DFT results

* ZnGeN2 (P-6m2, No. 187): r2SCAN meta-GGA near-Fermi-level density of states (DOS, window half-width ≈ 0.2 eV) 0.180 states/eV per atom, mean Fermi velocity ⟨vF⟩ 3.126 10⁵ m/s
* GaAlNSb (P3m1): DFT (PBE) near-Fermi-level density of states (DOS, window half-width ≈ 0.2 eV) 0.273 states/eV per atom
* CoPdGe (P-62m, No. 189): DFT (PBE) near-Fermi-level density of states (DOS, window half-width ≈ 0.2 eV) 0.997 states/eV per atom, DOS spin polarization near EF -55.02 %, maximum spin magnetic moment on a single atom 0.789 Bohr magnetons
* MoP (P63/mmc, No. 194): DFT (PBE) near-Fermi-level density of states (DOS, window half-width ≈ 0.2 eV) 0.841 states/eV per atom, mean Fermi velocity ⟨vF⟩ 4.759 10⁵ m/s